We ran r2SCAN on monoclinic Mg2TaN3 (C2/m) and found that its electron band mass is 0.41 m_e.